gas-phase dissociation MgH(NEt2) → MgH + NEt2
functional: PBE0-D3(BJ)//ωB97X-D3(BJ)
remark: not checked against measurements
bond dissociation energy at 0 K: 2.85 eV

Pca2_1 HfO2(001) ferroelectric capacitor with RhAl(110) top and bottom electrodes in short circuit, 8 cation planes thick, CsCl-type RhAl strained to fit the film, abrupt single-domain model, polarization counted from cubic fluorite, polarized from bottom to top, with one O moved from the film's outermost layer into the electrode at the top interface, one per 79 Å², neutral cell
functional: r2SCAN+rVV10
remark: not checked against measurements; an electrode reconstructed
number of electrons that the defect gives the bottom electrode's own atoms (Bader): -0.02
number of electrons that the defect gives the top electrode's own atoms (Bader): -0.56
Bader charge of the moved O: -1.49 e
depth of the moved O past the electrode's first metal plane: 0.80 Å

adjacent substitutional niobium (on the tungsten site) and phosphorus (on the selenium site) in free-standing monolayer 2H-WSe2
functional: HSE06
remark: depends on the cell's size; not checked against measurements
formation energy when neutral (from bcc Nb, black P, bcc W and solid Se): 0.74 eV

bare, unpassivated (110) RuAl, C atom (bonded to H and 2 C, and to Ru of the surface; one of 3 alike) of intact adsorbed Pt(MeCp)Me3, surface coverage 1.00 nm⁻²
functional: RPBE ΔSCF on r2SCAN+rVV10 geometries
remark: its lab check passed, but had no case like this; partly dissociated, with a bond stretched by over 18%; at best metastable, as a reacted form is lower
core-level C 1s binding energy (from the Fermi level, calibrated to one measured line): 283.87 eV

wurtzite BeO (P63mc), F on O's site next to a vacancy of Be, in its lowest form at each charge
functional: HSE06
remark: not checked against measurements
change in formation energy at a hydrostatic volume change of -1.5% (charge -1, Fermi level at the valence band top): 74 meV
change in formation energy at a hydrostatic volume change of +1.5% (charge -1, Fermi level at the valence band top): -81 meV
change in formation energy at -2% biaxial strain in the (001) plane (charge -1, Fermi level at the valence band top): 121 meV
change in formation energy at +2% biaxial strain in the (001) plane (charge -1, Fermi level at the valence band top): -308 meV
change in formation energy at -1% strain under uniaxial stress along [100] in the most favourable orientation (charge -1, Fermi level at the valence band top): 30 meV
change in formation energy at +1% strain under uniaxial stress along [100] in the most favourable orientation (charge -1, Fermi level at the valence band top): -61 meV

monoclinic-phase (001) HfO2 on top of a-SiO2, Hf atom (bonded to 5 O at 1.89 to 2.25 Å and 1 H at 2.01 Å; bonded to the added H; 1.2 Å into the monoclinic HfO2 from the interface) at interstitial H (charge -1; 0.4 Å into the monoclinic HfO2 from the interface) in a stack
functional: HSE06 ΔSCF
remark: atoms' shifts narrowly missed their lab check; one small model of the interface; the frozen core made Hf's shifts 21% too large in test molecules
core-level Hf 4f binding-energy shift (relative to the mean line inside the monoclinic HfO2 without the defect): -0.60 eV

the reaction RuCl2(CO)3* → RuCl(CO)3* + Cl* on Ru(0001) precovered with 13.8 Al per nm², 1.02 nm² cell
functional: harmonic transition-state theory on RPBE//rev-vdW-DF2
remark: an adsorbed state may be short-lived; it may split as it lands; may be too fast, as any rise to the separated fragments isn't counted
log10 of the forward rate constant in s⁻¹ (200 °C): 12.1
log10 of the forward rate constant in s⁻¹ (300 °C): 12.2
log10 of the forward rate constant in s⁻¹ (400 °C): 12.3

supported Mg_5 cluster on bare MgO(100), adsorbed without reacting with the surface
functional: r2SCAN+rVV10
remark: this method missed its lab check; a larger cell may hold a lower, longer shape
energy of the heaped or upright form less the flat-lying form: 0.02 eV

elementary step SiFN(CH3)2* → N(CH3)2* + SiF* on Ti5Si3(0001) with mixed Si/Ti termination
functional: rev-vdW-DF2
remark: not checked against measurements; the program warned about an electronic state
reaction energy (each species adsorbed separately): 0.22 eV

In-Ga-O in the amorphous phase (In:Ga at. ratio 2:1), O atom (bonded to 3 In and 1 Ga; 2.27 Å from the defect) at an O vacancy holding one H (charge -1; as H on metal; the missing O was bonded to 4 In; nearest metals In at 2.0 Å, In at 2.2 Å, In at 2.4 Å, In at 2.6 Å and Ga at 3.4 Å)
functional: r2SCAN
remark: such values missed their lab check; a learned potential made the glass; it may ionize in a larger cell; metals trap two of the electrons, and in HSE06 such forms are almost never as stable as charge +1; includes a lasting rearrangement of the glass
quadrupole coupling C_Q of ¹⁷O: 2.58 MHz
field-gradient asymmetry η: 0.40

clean β-Si3N4(0001) surface, surface Si atom (bonded to 3 N, and to F of the adsorbate; 0.4 Å below the adsorbate-free surface's top heavy atom) beside intact adsorbed octafluorocyclobutane, surface coverage 0.67 nm⁻²
functional: r2SCAN+rVV10
remark: the surface is metastable, as it has a lower form; at best metastable, as a reacted form is lower
shortest bond length Si-N: 1.60 Å
longest bond length Si-N: 1.76 Å
bond length Si-F (to the adsorbate): 1.95 Å

HfO2 (Pca21), C on the O site adjacent to Mg on the Hf site, charge +1, spin 1/2, on the O site with 3 Hf at a mean 2.10 Å, about C1 symmetry, nucleus: O with 1 C at 1.39 Å, 1 Mg at 2.13 Å and 2 Hf at 2.29 to 2.64 Å, 1.39 Å from the atom with the most spin
functional: PBEsol on HSE06 geometries
remark: the electron may be partly the host's own
isotropic ¹⁷O hyperfine coupling a: -9.51 MHz
axial ¹⁷O hyperfine coupling b (A∥ = a + 2b): -19.0 MHz
quadrupole coupling eQVzz/h of ¹⁷O: -6.92 MHz
net spin on the atom (in its Voronoi cell): 0.113 electrons

gaseous TiCp2Cl2, name: dichlorobis(cyclopentadienyl)titanium
functional: binary-encounter-Bethe (BEB) theory on G0W0 levels//ωB97X-D3(BJ)
remark: not checked against measurements
peak total electron-impact ionization cross section: 35.1 Å²
electron energy at the peak of the ionization cross section: 70 eV

amorphous In-Ga-Zn-O (In:Ga:Zn = 1:1:2), In atom (bonded to 6 O; 3.93 Å from the defect) at an O vacancy with one H 2.1 Å away (charge -1; as H on metal; the missing O was bonded to 1 Ga and 3 Zn; the metals nearest to the vacant site are Ga at 1.5 Å, Zn at 1.7 Å, Zn at 1.8 Å, Zn at 2.0 Å and Zn at 3.3 Å)
functional: r2SCAN
remark: not checked against measurements; a learned potential made the glass; it may ionize in a larger cell; metals trap two of the electrons, and in HSE06 such forms are almost never as stable as charge +1; without the cell's charged background, about 0.2 eV higher per unit of positive charge; with the core hole its sign may differ
initial-state In 1s binding-energy shift (relative to its element's mean in the defect-free film): -0.04 eV
initial-state In 1s binding-energy shift (relative to the same atom without the defect): -0.06 eV

diamond cubic Si (Fd-3m), Pt on Si's site next to interstitial Li, charge 0, spin 1/2, about C1 symmetry, nucleus: Si with 1 Pt at 2.34 Å, 3 Si at 2.37 to 2.38 Å and 1 Li at 2.66 Å, 2.34 Å from the atom with the most spin
functional: DD-PBE0 on HSE06 geometries
remark: the ground state is unsure; rough, as it's sensitive to the k-mesh; the isotropic part lacks core polarization
isotropic ²⁹Si hyperfine coupling a: 18.5 MHz
axial ²⁹Si hyperfine coupling b (A∥ = a + 2b): 0.92 MHz

reconstructed C54 TiSi2(001) slab with 3.8 I per nm² adsorbed, cell area 1.57 nm²
functional: r2SCAN+rVV10
remark: a rebuilt layer, which a real surface needn't reach; r2SCAN+rVV10's magnetism here may be an artefact
work function: 5.05 eV
change in work function from the unmodified surface: 0.55 eV

N_O near the interface of the SiO2-capped polar faces of GaN, GaN(000-1)/a-SiO2, N face, interface 2, 1.2 Å into a-SiO2, site coordinated by 2 Si
functional: HSE06
remark: one site in one model
net spin moment (charge state -1): 0.00 μB
length of the N atom's shortest bond, to Si (charge state -1): 1.713 Å
intrinsic atomic orbital (IAO) charge of the N atom (charge state -1): -1.13 e

monoclinic Ga2O3, Ca on the Ga site adjacent to Hf on the Ga site, charge +1, spin 1/2, on the Ga site with 6 O at a mean 2.00 Å and the Ga site with 6 O at a mean 2.00 Å, about C1 symmetry, nucleus: Ga with 6 O at 1.94 to 2.08 Å, 4.35 Å from the atom with the most spin
functional: HSE06
quadrupole coupling eQVzz/h of ⁶⁹Ga: 12.0 MHz
field-gradient asymmetry η: 0.27
net spin on the atom (in its Voronoi cell): 0.000 electrons
net d spin on the atom (in its PAW sphere): 0.001 electrons

SiHCl3* → SiCl3* + H* step on Si-terminated t-WSi2(112) at a CO precoverage of 9.6 nm⁻², A = 1.24 nm²
functional: harmonic transition-state theory on r2SCAN+rVV10//rev-vdW-DF2
remark: the same calculation in rev-vdW-DF2 missed its lab check on clean surfaces' barriers; the surface itself rearranges; the layer rearranges into a lower form than its reference; the layer has a lower arrangement that the search missed; the barrier may be far too high, as the path may not begin at the reactant's lowest pose; the saddle has no imaginary mode on a rigid slab; a structure isn't fully relaxed; counts from the reactant's rearranged layer; the top may be too high, as its layer is in a higher form than the reactant's; the search may have missed a lower arrangement of the layer; may include a further rebuilding of the surface; the layer is metastable; the saddle is mainly another motion than the bond's breaking; may be too fast, as any rise to the separated fragments isn't counted
log10 of the forward rate constant in s⁻¹ (200 °C): -5.4
log10 of the forward rate constant in s⁻¹ (300 °C): -2.4
log10 of the forward rate constant in s⁻¹ (400 °C): -0.2

HfZrO4 (Pc), Ga on the Hf site adjacent to Sc on the Hf site, polar orthorhombic phase, Hf and Zr in alternate (001) planes, charge -1, spin 1/2, about C1 symmetry, nucleus: Ga with 6 O at 1.98 to 2.06 Å, part of the defect, 2.0 Å from the atom with the most spin
functional: HSE06
remark: this charge is never the stable one
quadrupole coupling eQVzz/h of ⁶⁹Ga: 11.6 MHz
field-gradient asymmetry η: 0.67
net spin on the atom (in its Voronoi cell): -0.009 electrons
net s spin on the atom (in its PAW sphere): -0.005 electrons
net p spin on the atom (in its PAW sphere): -0.007 electrons
net d spin on the atom (in its PAW sphere): 0.001 electrons

anatase TiO2, Mg on the Ti site, total magnetic moment 2 μB for q = +2 and 1 μB for q = +1
functional: HSE06
remark: the same atoms are lower as another defect; such values missed their lab check
emission width at 0 K (electron capture at charge +2): 0.65 eV

bare Au(111), reaction WCl5 → WCl4* + Cl* (dissociative adsorption), 1.16 nm² cell
functional: RPBE//r2SCAN+rVV10
remark: not checked against measurements
adsorption energy before reaction (negative if bound): 1.04 eV
reaction energy (from the separated reactants to the product): 1.36 eV
reaction energy (from the separated reactants to the product, at the best site found): 1.39 eV

TaC (Fm-3m), V on Ta's site
functional: RPBE on r2SCAN geometries
magnetic moment of V: 0.37 μB

3C-SiC, Zn on the Si site, 3C host, spin-1 defect in charge state 0, symmetry close to C_3v
functional: PBEsol on HSE06 geometries
remark: such values missed their lab check; not corrected for spin contamination
zero-field splitting D (spin-spin part only): 1577 MHz
size of the zero-field splitting E (spin-spin part only): 0.00 MHz

CuInP2Se6 monolayer isostructural with monolayer CuInP2S6, ε_biaxial = +2%, homogeneous +P to −P switching, clamped cell
functional: PBEsol
remark: not checked against measurements
switching barrier: 104.52 meV per 10-atom cell

argutite (GeO2), Cr on the Ge site, lowest formation energy configuration for each q
functional: HSE06
remark: the supercell may bias an open shell's anisotropy; not checked against measurements
change in formation energy at a hydrostatic volume change of -1.5% (charge -1, Fermi level at the valence band top): 76 meV
change in formation energy at a hydrostatic volume change of +1.5% (charge -1, Fermi level at the valence band top): -72 meV
change in formation energy at -2% biaxial strain in the (001) plane (charge -1, Fermi level at the valence band top): 120 meV
change in formation energy at +2% biaxial strain in the (001) plane (charge -1, Fermi level at the valence band top): -63 meV
change in formation energy at -1% strain under uniaxial stress along [100] (charge -1, Fermi level at the valence band top): 19 meV
change in formation energy at +1% strain under uniaxial stress along [100] (charge -1, Fermi level at the valence band top): -7 meV

borosilicate glass (Si30B8O72 model, Si:B = 15:4), one HF molecule
functional: transition-state theory on r2SCAN+rVV10
remark: not checked against measurements; the glass is a bond-switching model; uncertain by an order of magnitude or more; a real film may be far more permeable; in some cells one of the path's saddles is unconfirmed, so the barrier may be too low
log10 of the permeability in mol/(m s Pa) (dilute gas, 200 °C, median over 5 cells): -15.5
log10 of the permeability in mol/(m s Pa) (dilute gas, 400 °C, median over 5 cells): -15.3
log10 of the permeability in mol/(m s Pa) (dilute gas, 900 °C, median over 5 cells): -15.1

corundum (Al2O3), interstitial Ta, charge +1, spin 1, about S6 symmetry, nucleus: Al with 6 O at 1.85 to 1.98 Å, 5.15 Å from the atom with the most spin, mean of 6 alike
functional: r2SCAN on HSE06 geometries
remark: the isotropic part lacks core polarization
isotropic ²⁷Al hyperfine coupling a: 0.68 MHz
axial ²⁷Al hyperfine coupling b (A∥ = a + 2b): 0.19 MHz

Sn_Mo + H adatom pair in a suspended 2H-MoS2 monolayer
functional: rev-vdW-DF2
remark: such values missed their lab check
transition level above valence band (+1/0): 0.09 eV
transition level below conduction band (+1/0): 1.64 eV
transition level relative to the vacuum level (+1/0): -6.07 eV
transition level above valence band (0/-1): 0.93 eV
transition level below conduction band (0/-1): 0.80 eV
transition level relative to the vacuum level (0/-1): -5.23 eV

the reaction RuCl2(CO)3* → RuCl(CO)3* + Cl* on Ru/Si-terminated CsCl-type RuSi(110) precovered with 14.4 Si per nm², 0.97 nm² cell
functional: harmonic transition-state theory on RPBE//rev-vdW-DF2
remark: the surface itself rearranges; may be too fast, as any rise to the separated fragments isn't counted
log10 of the forward rate constant in s⁻¹ (200 °C): 7.2
log10 of the forward rate constant in s⁻¹ (300 °C): 8.2
log10 of the forward rate constant in s⁻¹ (400 °C): 8.9
log10 of the reaction probability per collision from the gas (300 °C): -0.9

protolytic elimination of HF from HfH3F + H2 to form HfH4 in the gas phase
functional: collision-limit rate theory on CCSD(T)//ωB97X-D3(BJ)
remark: the same calculation in ωB97M-V missed its lab check on rates; no saddle was found, and the real rate may be far lower
log10 of an upper bound on the rate constant in cm³ molecule⁻¹ s⁻¹ (100 °C, high-pressure limit): -43.0
log10 of an upper bound on the rate constant in cm³ molecule⁻¹ s⁻¹ (200 °C, high-pressure limit): -35.8
log10 of an upper bound on the rate constant in cm³ molecule⁻¹ s⁻¹ (300 °C, high-pressure limit): -31.0
log10 of an upper bound on the rate constant in cm³ molecule⁻¹ s⁻¹ (400 °C, high-pressure limit): -27.7

half-monolayer (2×1) phase of O in triply coordinated sites on Mo(110), C atom (in C11H19O2; bonded to H and 2 C) of reacted 2,2,6,6-tetramethyl-3,5-heptanedione (enol) (split into C11H19O2 (on Mo) and H (on O)), surface coverage 0.55 nm⁻²
functional: PBEsol ΔSCF on r2SCAN+rVV10 geometries
remark: not checked against measurements; other products may be lower
core-level C 1s binding-energy shift (relative to C bonded to H and 2 C in gaseous Hthd, after adding the adsorbate-free surface's work function): -0.61 eV